First-principles data

## (100)-oriented RuNi2Al3 surface [Cmmm], t_film = 4.0 Å
r²SCAN results
work function: 4.8 eV